First-principles data

According to r2SCAN+D3(BJ)-ATM, Y<sub>2</sub>Mg<sub>3</sub>Ge<sub>2</sub> (P-1, No. 2) has a DOS near E<sub>F</sub> (about ±0.4 eV) of 0.465 states/eV per atom.
According to PBEsol, a neutral missing Sc atom (6-fold site) in Sc<sub>4</sub>C<sub>2</sub>F (R-3m, No. 166) (28-atom host supercell) has a DOS near E<sub>F</sub> (about ±0.4 eV) of 0.508 states/eV per atom.
According to optB88-vdW, Mn incorporated on the Ni sublattice in PdCo<sub>2</sub>NiGe<sub>2</sub> (P3m1, No. 156) (1/6 substitution) has a DOS near E<sub>F</sub> (about ±0.4 eV) of 0.800 states/eV per atom, a spin polarization P close to the Fermi level of -10.47 % and a largest local magnetic moment (spin contribution) of 2.312 μB.
At the r²SCAN level, TaMo<sub>2</sub>N<sub>3</sub> (P-31m, No. 162) shows a DOS near E<sub>F</sub> (about ±0.4 eV) of 0.405 states/eV per atom.